DFT results

Compound & Case & Theory & Remark & Moment on the Ni solute atom [μ_B] \\
\hline
Ni-decorated Σ7(321)/[-111] STGB in fcc-Rh & substitutional at Rh site, 1.23 solute atoms/nm² & DFT-LDA & the functionals differ on the solute's moment & 0.00 \\